Relaxed structures from a DFT study of the reaction Ti(CH3)Cl3* → Ti(CH2)Cl3* + H* on Si-terminated C54-TiSi2(111) precovered with 3.7 N(CH3)2 per nm²

They can include metastable forms and reference structures, such as a clean host or a free molecule. Learned potentials proposed many of the starting structures, and made any amorphous part.

A slab (C10H30N5Si48Ti24), relaxed in rev-vdW-DF2 with the first 30 atoms held:
117
Lattice="11.8869 0 0 -3.2621 11.4608 0 0 0 25" pbc="T T F"
Si 0.07 2.651 6
Si 6.014 2.651 6
Si 2.945 6.471 6
Si 8.889 6.471 6
Si -0.123 10.292 6
Si 5.82 10.292 6
Si 3.042 1.896 6.934
Si 8.986 1.896 6.934
Si -0.026 5.716 6.934
Si 5.917 5.716 6.934
Si 2.849 9.536 6.934
Si 8.792 9.536 6.934
Ti 5.072 0.384 7.256
Ti 11.016 0.384 7.256
Ti 2.004 4.204 7.256
Ti 7.947 4.204 7.256
Ti -1.065 8.024 7.256
Ti 4.879 8.024 7.256
Ti -0.968 3.448 8.19
Ti 4.975 3.448 8.19
Ti 1.907 7.269 8.19
Ti 7.85 7.269 8.19
Ti -1.162 11.089 8.19
Ti 4.782 11.089 8.19
Si 1.062 1.936 8.512
Si 7.005 1.936 8.512
Si 3.937 5.757 8.512
Si 9.88 5.757 8.512
Si 0.868 9.577 8.512
Si 6.812 9.577 8.512
Si 3.985 1.195 9.45
Si 6.865 5.016 9.446
Si 9.928 1.206 9.45
Si 0.915 5.029 9.455
Si -2.157 8.843 9.454
Si 3.806 8.857 9.452
Si 2.926 3.446 9.711
Si 8.868 3.457 9.742
Si -0.157 7.279 9.735
Si 5.8 7.271 9.706
Si 2.727 11.098 9.734
Si 8.672 11.101 9.728
Si 2.841 6.514 10.541
Si -0.046 2.693 10.578
Si 5.905 2.718 10.567
Si 8.775 6.546 10.56
Si 5.719 10.344 10.581
Si -0.246 10.361 10.565
Ti 2.001 1.201 11.138
Ti 7.931 1.177 11.121
Ti -1.091 4.989 11.117
Ti 4.874 5.002 11.098
Ti 1.792 8.81 11.111
Ti 7.739 8.832 11.147
Ti 10.882 0.374 11.912
Ti 1.885 4.202 11.88
Ti 4.796 8.049 11.872
Ti 4.994 0.378 12.004
Ti 7.857 4.207 12.002
Ti -1.168 8.042 12.002
Si 0.81 6.503 12.146
Si 9.927 2.689 12.198
Si 3.941 2.752 12.209
Si 6.808 6.564 12.185
Si 3.783 10.326 12.159
Si -2.206 10.41 12.233
Si 6.267 2.374 12.923
Si 9.122 6.213 12.915
Si 3.126 6.383 12.9
Si 0.118 10.033 12.918
Si 0.349 2.47 13.135
Si 6.048 10.118 13.198
N 7.061 3.495 14.111
N -1.924 7.275 14.122
N 1.017 11.056 14.117
H 5.423 4.843 14.249
H 8.376 8.68 14.322
H 2.743 1.045 14.37
H 2.453 9.508 14.415
H 8.603 2.088 14.498
H -0.458 5.77 14.468
H 5.505 7.725 14.677
N 0.619 2.397 14.868
H 1.752 4.172 14.875
C 6.213 4.421 14.883
C 9.163 8.214 14.927
N 5.945 9.77 14.93
C 3.529 0.547 14.952
C 8.052 2.883 15.018
C -0.947 6.598 14.998
C 1.993 10.341 14.965
H 11.561 0.548 15.113
H 4.218 1.316 15.344
H 6.83 5.25 15.273
H -0.17 7.315 15.317
H -2.071 9.013 15.323
H 2.793 11.036 15.277
H 8.777 3.648 15.35
H 9.459 0.315 15.485
C 5.494 8.499 15.461
C 1.348 3.427 15.581
C 0.085 1.364 15.725
H 5.745 3.897 15.738
H 3.065 0.024 15.81
H 8.694 7.689 15.782
H 7.553 2.452 15.908
H -1.451 6.196 15.898
H 4.461 8.559 15.864
H 1.496 9.94 15.869
C 5.969 10.806 15.941
H 2.2 3 16.148
H 0.699 3.959 16.306
H 6.154 8.16 16.285
H 0.876 0.937 16.373
H 11.171 1.746 16.393
H 4.986 10.891 16.451
H 6.726 10.601 16.726
